DFT results

Q: What does HSE06@PBE give for the (11-20) face of ordered AlAs0.5P0.5 in P3m1 (9.8 Å film)?
A: The CBM depth below vacuum is 3.6 eV.

Task: estimate the PBE+D3(BJ) result for the (10-10) face of KMgSb in P63mc (4.2 Å film).
Answer: CBM depth below vacuum 2.6 eV

Q: What does PBEsol give for the (100) face of ordered In0.5Ga0.5N in Pmn21 (6.8 Å film)?
A: The CBM depth below vacuum is 4.7 eV.

Q: What does revPBE+D3(BJ) give for a (0001)-cut slab of Si3N4 (about 7 Å thick)?
A: The CBM depth below vacuum is 3.7 eV.

Q: What does r2SCAN give for the (001) face of Li2HOI in Pnma (13.2 Å film)?
A: The CBM depth below vacuum is 1.7 eV.

Q: What does PBEsol give for the (010) face of GeZrO4 in Cmmm (13.4 Å film)?
A: The CBM depth below vacuum is 6.2 eV.

Task: estimate the LDA result for an ultrathin sheet of BiInSe3 in R3m (2 layers) (remark: doubtful).
Answer: CBM depth below vacuum 4.8 eV

Q: What does r2SCAN give for the (001) face of baddeleyite TiO2 (12.3 Å film)?
A: The CBM depth below vacuum is 4.9 eV.
Measurements on TiO2 (rutile, P42/mnm) find an electron affinity of 3.9 eV (approximate).

Q: What does LDA give for the (001) surface of ZnS2 in Pa-3 (12.0 Å film)?
A: The CBM depth below vacuum is 4.2 eV.

Q: What does PBEsol give for the (10-11) surface of K3P in P63/mmc (8.9 Å film)?
A: The CBM depth below vacuum is 2.1 eV.

Q: What does PBE give for the (11-20) face of hexagonal CdTe (11.6 Å film)?
A: The CBM depth below vacuum is 4.0 eV.
Measurements on CdTe (cubic, F-43m) find an electron affinity of 4.28 eV.

Task: estimate the B3LYP result for the (11-20) face of ordered Sc0.25In0.25Al0.5N in P3m1 (6.6 Å film).
Answer: CBM depth below vacuum 2.7 eV

Task: estimate the r2SCAN result for an ultrathin sheet of ordered PbTe0.5Se0.5.
Answer: CBM depth below vacuum 3.4 eV

Q: What does PBE+D3(BJ) give for an ultrathin sheet of AsPS3 in P21/c (1 layer)?
A: The CBM depth below vacuum is 3.7 eV.

Task: estimate the r2SCAN result for an ultrathin sheet of 2H-WTe2 (3 layers).
Answer: CBM depth below vacuum 3.7 eV

Task: estimate the LDA result for the (100) face of ordered Zr0.5Ti0.5O2 in I-4m2 (3.9 Å film).
Answer: CBM depth below vacuum 4.2 eV

Q: What does PBE+D3 give for the (11-20) face of ordered In0.5Al0.5P0.5As0.5 in P3m1 (4.1 Å film)?
A: The CBM depth below vacuum is 3.8 eV.

Task: estimate the HSE06@PBE result for the (10-10) face of InGa5As6 in P31m (6.1 Å film).
Answer: CBM depth below vacuum 4.2 eV

Q: What does RPBE give for the (110) face of rocksalt ScN (9.6 Å film)?
A: The CBM depth below vacuum is 2.7 eV.

Task: estimate the HSE06@PBE result for the (111) face of fluorite-type PbF2 (13.6 Å film).
Answer: CBM depth below vacuum 2.0 eV

Q: What does HSE06 give for the (110) face of chalcopyrite CuInSe2 in I-42d (4.1 Å film)?
A: The CBM depth below vacuum is 3.7 eV.
Measurements on CuInSe2 (chalcopyrite, I-42d) find an electron affinity of 4.6 eV (p-type).

Task: estimate the PBEsol result for the (010) face of ordered Hf0.5Zr0.5S2 in P21/c (12.5 Å film).
Answer: CBM depth below vacuum 5.5 eV

Q: What does PBEsol give for an ultrathin sheet of ordered SnPtSe2.5S1.5 (remark: doubtful: the reference from which the result counts may be unsound)?
A: The CBM depth below vacuum is 4.6 eV.

Q: What does PBE+D3(BJ) give for the (110) face of Na2S in Fm-3m (11.3 Å film)?
A: The CBM depth below vacuum is 2.3 eV.

Q: What does PBE give for an ultrathin sheet of In2Ga4SeS5?
A: The CBM depth below vacuum is 4.4 eV.

Task: estimate the PBE+D3 result for the (10-11) face of Al2S3 in R-3c (7.5 Å film).
Answer: CBM depth below vacuum 4.1 eV

Q: What does LDA give for an ultrathin sheet of ordered Hf0.25Zr0.75Se2 in P-3m1 (3 layers)?
A: The CBM depth below vacuum is 5.5 eV.

Task: estimate the PBE result for the (11-20) face of 2H-Si0.5Ge0.5 (7.9 Å film, hydrogen-capped).
Answer: CBM depth below vacuum 3.1 eV

Task: estimate the PBE+D3(BJ) result for the (10-10) surface of wurtzite GaP in P63mc (6.6 Å film).
Answer: CBM depth below vacuum 3.7 eV
When GaP (zincblende, F-43m) is measured, the electron affinity is 3.8 eV (298 K).

Task: estimate the HSE06 result for an ultrathin sheet of ordered Sn0.5Ge0.5O.
Answer: CBM depth below vacuum 2.6 eV

Q: What does LAK give for the (11-20) face of ordered CdS0.4Se0.2Te0.4 in R3m (8.7 Å film)?
A: The CBM depth below vacuum is 3.9 eV.

Q: What does HSE03 give for the (010) face of TiSiO4 in Cmmm (12.6 Å film)?
A: The CBM depth below vacuum is 6.2 eV.